DFT results

double perovskite Bi2NiMnO6(001) (space group P21/c) (outermost layer BiO, subsurface O, from the bulk band edges) was studied in r2SCAN+U, where its electron affinity equals 3.95 eV.
Te2O5(100) (space group P21) (outermost layer O, subsurface O, from the bulk band edges) was studied in r2SCAN, where its electron affinity equals 6.47 eV.
Mg2SiO4(10-10) (space group P-3m1) (outermost layer a half-occupied layer of Mg, subsurface 2 O, from the bulk band edges) was studied in HSE06, where its electron affinity equals -0.72 eV.
Within HSE06, C8H12Li2N2O13(10-1) (space group P21/m) (outermost layer LiO2, subsurface H6O2, from the bulk band edges) is found to have an electron affinity of 4.07 eV.
The (100) surface of Er(OH)2Cl (space group P21/m) (ending in O over H, from the bulk band edges) was studied in r2SCAN+rVV10 (remark: 4f levels left out), where its electron affinity equals 2.16 eV.
The (010) surface of Rb2RuO4 (space group Pnma) (ending in O over Rb2RuO2, from the bulk band edges) was studied in HSE06, where its electron affinity equals 2.87 eV.
MgZn3S4(110) (space group P-43m) (outermost layer MgZnS2, subsurface Zn2S2, from the bulk band edges) was studied in HSE06, where its electron affinity equals 3.14 eV.
The (010) surface of Zn2P2S6 (space group C2/m) (ending in ZnS2 over P2S2, from the bulk band edges) was studied in r2SCAN+rVV10, where its electron affinity equals 3.54 eV.
Within r2SCAN, Cu2HgSiSe4(112) (space group I-42m) (outermost layer 2 Se, subsurface Se, from the bulk band edges) is found to have an electron affinity of 5.00 eV.
FeRuO4(10-1) (space group P21/c) (outermost layer 2 O, subsurface FeRu, from the bulk band edges) was studied in r2SCAN, where its electron affinity equals 6.64 eV.
Within r2SCAN, the (20-1) surface of Ca2NiRuO6 (space group C2/m) (ending in half a plane of O over half a plane of Ru, half a plane of O and Ca, from the bulk band edges) is found to have an electron affinity of 5.48 eV.
Within r2SCAN+rVV10, Te2SO7(110) (space group Pmn21) (outermost layer 2 O, subsurface O, from the bulk band edges) is found to have an electron affinity of 3.61 eV.
Within HSE06, Sb2Se3(20-1) (space group C2/m) (outermost layer SbSe, subsurface Se and Sb, from the bulk band edges) is found to have an electron affinity of 4.03 eV. Experiment gives Sb2Se3 (Pnma) an electron affinity of 4.15 eV.
CdZnTe2(001) (space group P-4m2) (outermost layer a half-occupied layer of Zn, subsurface Te, from the bulk band edges) was studied in r2SCAN+rVV10, where its electron affinity equals 3.88 eV.
Within r2SCAN, SrRuO3(20-1) (space group Cm) (outermost layer Sr, subsurface O, from the bulk band edges) is found to have an electron affinity of 2.37 eV.
The (0001) surface of SrZn(CO3)2 (space group R-3) (ending in half a plane of Zn over CO3, from the bulk band edges) was studied in HSE06, where its electron affinity equals 1.60 eV.